Simulation summary

trigonal Ba5V5O14 in P-3m1 by PBEsol (remark: doubtful) -> ΔE_f -2.76 eV atom⁻¹
orthorhombic Fe2CrMn in Immm by r2SCAN (remark: doubtful) -> longitudinal sound velocity v_l (polycrystalline) 4.393 km/s, transverse acoustic velocity v_T in polycrystalline form 2.178 km/s, Debye temperature Θ_D from the average sound velocity 315.7 K